Calculated properties

formula	space group	case	functional	result
monoclinic Ti4CN	C2/m, No. 12	-	DFT (PBE)	formation energy per atom -1.0 eV/atom
rhombohedral CrCo3O8	R-3m, No. 166	-	DFT-LDA	calculated band gap 0.0 eV
trigonal CrMnTe2(11-20) surface	P-3m1, No. 164	thickness t = 4.2 Å	DFT (PBE)	calculated band gap 0.0 eV
WS2	-	sheet	HSE06@PBE	CBM depth below vacuum 3.4 eV